Computed values

amorphous In-Ga oxide (In:Ga = 1:2), In atom (neighbours O at 2.08, 2.16, 2.20 and 2.44 Å; nearest metal Ga at 3.06 Å; 2.11 Å from the defect) with the most spin in its sphere at an O vacancy holding one H (charge 0; as H on metal; the missing O was bonded to 1 In and 2 Ga; nearest metals Ga at 1.7 Å, In at 2.1 Å, Ga at 2.4 Å, In at 3.0 Å and Ga at 3.6 Å)
functional: HSE06 on r²SCAN geometries
remark: a learned potential made the glass; it may ionize in a larger cell; this form is never the stable one in HSE06
net s spin on the atom (in its PAW sphere): 0.213 electrons
net p spin on the atom (in its PAW sphere): 0.074 electrons
net d spin on the atom (in its PAW sphere): 0.001 electrons

low-density a-InGaZnO4 model with ρ = 5.53 g·cm⁻³, O atom (neighbours In at 2.16 Å (which has 6 O), Zn at 2.21 Å (5 O), In at 2.24 Å (4 O), In at 2.25 Å (6 O); 3.24 Å from the defect) at an O vacancy holding one H (charge 0; as H on metal; the missing O was bonded to 1 In, 1 Ga and 1 Zn; nearest metals Ga at 1.7 Å, Zn at 2.2 Å, In at 2.6 Å, Zn at 3.1 Å and Zn at 3.5 Å)
functional: HSE06 on r²SCAN geometries
remark: a learned potential made the glass; this form is never the stable one in HSE06
net s spin on the atom (in its PAW sphere): 0.006 electrons
net p spin on the atom (in its PAW sphere): 0.062 electrons

amorphous oxide of Ga and Zn in the atomic ratio 2:1, Ga atom (neighbours O at 1.83, 1.86, 1.87 and 1.88 Å; nearest metal Zn at 3.02 Å; 4.62 Å from the defect) at an O vacancy (charge +1; the missing O was bonded to 2 Ga and 1 Zn; nearest metals Ga at 1.9 Å, Zn at 2.5 Å, Zn at 2.9 Å, Ga at 3.2 Å and Ga at 3.5 Å)
functional: r²SCAN
remark: a learned potential made the glass; this form is never the stable one in HSE06
net s spin on the atom (in its PAW sphere): 0.013 electrons
net p spin on the atom (in its PAW sphere): 0.011 electrons
net d spin on the atom (in its PAW sphere): 0.001 electrons